Simulation summary

LaNiIrGa2 (I-4m2, tetragonal) was studied in DFT-r2SCAN, where its mean Bader charge (La) equals 1.56 e, its mean Bader charge (Ni) equals -0.29 e, its mean Bader charge (Ir) equals -1.22 e and its mean Bader charge (Ga) equals -0.02 e.
Within DFT-r2SCAN, CsTc(PO4)2 (R-3, rhombohedral) is found to have a mean Bader charge (Cs) of 0.92 e, a mean Bader charge (Tc) of 2.49 e, a mean Bader charge (P) of 3.87 e and a mean Bader charge (O) of -1.39 e.
W2RuB2 (Pnnm, orthorhombic) was studied in DFT-r2SCAN, where its mean Bader charge (W) equals 0.91 e, its mean Bader charge (Ru) equals -0.39 e and its mean Bader charge (B) equals -0.71 e.
InGaGeF6 (P3m1, trigonal) was studied in r²SCAN+rVV10, where its mean Bader charge (In) equals 0.96 e, its mean Bader charge (Ga) equals 2.19 e, its mean Bader charge (Ge) equals 1.53 e and its mean Bader charge (F) equals -0.78 e.
Within r²SCAN+rVV10, Ba6AuN (P-31m, trigonal) is found to have a mean Bader charge (Ba) of 0.61 e, a mean Bader charge (Au) of -1.76 e and a mean Bader charge (N) of -1.87 e.
B1 RbCl was studied in r²SCAN+rVV10, where its mean Bader charge (Rb) equals 0.85 e and its mean Bader charge (Cl) equals -0.85 e.
B2 CoAl (Pm-3m, cubic) was studied in DFT-r2SCAN, where its mean Bader charge (Co) equals -2.03 e and its mean Bader charge (Al) equals 2.03 e.
NiPdCuAl (F-43m, cubic) was studied in DFT-r2SCAN, where its mean Bader charge (Ni) equals -0.59 e, its mean Bader charge (Pd) equals -1.32 e, its mean Bader charge (Cu) equals 0.06 e and its mean Bader charge (Al) equals 1.86 e.